When Al6GaSb7 [P63, no. 173] is calculated with r²SCAN+rVV10, the magnetic moment per atom is 0.00 μ_B/atom. We ran r²SCAN+rVV10 on Ag3Cl4 [R-3m, no. 166] (remark: the magnetic order is undecided) and found that its magnetic moment per atom is 0.09 μ_B/atom. We ran r2SCAN meta-GGA on YbOs2P2 [P21/m] (remark: the magnetic order is undecided) and found that its magnetic moment per atom is 0.03 μ_B/atom. We ran r²SCAN+rVV10 on In8Cs7Sb8As3Te [P21, no. 4] and found that its magnetic moment per atom is 0.00 μ_B/atom. We ran r2SCAN meta-GGA on CuAg3Au3Ga2 [P-62m] and found that its magnetic moment per atom is 0.00 μ_B/atom. We ran r2SCAN meta-GGA on Hf24Ti7OsO64 [Cm] (remark: the magnetic order is undecided) and found that its magnetic moment per atom is 0.02 μ_B/atom. We ran r2SCAN meta-GGA on CsSc2OTe2 [P4/mmm] and found that its magnetic moment per atom is 0.00 μ_B/atom. We ran r2SCAN meta-GGA on NiFeP6 [Pna21, no. 33] and found that its magnetic moment per atom is 0.00 μ_B/atom. We ran r2SCAN meta-GGA on Ni4Co6Li [P-3m1, no. 164] (remark: the magnetic order is undecided) and found that its magnetic moment per atom is 1.19 μ_B/atom. When Hf2HgYN2 [P63/mmc, no. 194] is calculated with r2SCAN meta-GGA, the magnetic moment per atom is 0.00 μ_B/atom. When PrSr2SbO6 [P21/c, no. 14] is calculated with r2SCAN meta-GGA (remark: 4f moments left out), the magnetic moment per atom is 0.00 μ_B/atom. When Rh2Hf7B10 [Cmmm, no. 65] is calculated with r2SCAN meta-GGA, the magnetic moment per atom is 0.00 μ_B/atom.